GGA-PBEsol predicts that MnCoGe (P6<sub>3</sub>/mmc, hexagonal) has a ΔE<sub>f</sub> of -0.22 eV atom⁻¹.
SevenNet-l3i5 (machine-learned potential) predicts that La2Cr2C3 (C2/m) has a ΔE<sub>f</sub> of -0.31 eV atom⁻¹.
GGA-PBEsol gives SnNi3S4 (P-43m) a ΔE<sub>f</sub> of -0.11 eV atom⁻¹.
GGA-PBEsol predicts that cubic Laves phase HoAl<sub>2</sub> (remark: not the ground state) has a ΔE<sub>f</sub> of -0.43 eV atom⁻¹.